First-principles data

| Compound | Case | Functional | Shortest bond length C-F [Å] | Longest bond length C-F [Å] | Bond length C-C [Å] | Height above the adsorbate-free surface's top heavy atom [Å] |
|---|---|---|---|---|---|---|
| bare Ge(100), with buckled dimers (p(2×2)) | C atom (bonded to 3 F and C; one of 2 alike) of intact adsorbed hexafluoroacetylacetone (enol), coverage 0.78 per nm² | r2SCAN+rVV10 | 1.34 | 1.35 | 1.52 | 2.0 |